First-principles data

Crystal  Symmetry  Case  expt.  Theory  Remark  CBM depth below vacuum [eV]
STe2Y2  -  ultrathin sheet  -  DFT-LDA  -  5.2
CSi  P-6m2, #187  ultrathin sheet, N = 4 layers  CSi (phase not stated): electron affinity 4 eV  DFT-LDA  doubtful  3.7